First-principles data

Compound; Space group; Case; Functional; Remark; Result
Sr3LaAgMn2O9; P321; -; r²SCAN; -; B_0 123 GPa
HgMn2S3; P3m1; temperature: 300; Boltzmann equation in r2SCAN; without scattering by spins; "isotropic average of the lattice thermal conductivity tensor at 300 K (Boltzmann transport, r2SCAN meta-GGA) 1.72 W/m·K; smallest principal value of the lattice thermal conductivity tensor at 300 K calculated with the r²SCAN functional 0.37 W/m·K; ratio of the largest to the smallest principal lattice thermal conductivity at 300 K calculated with r2SCAN 6.4"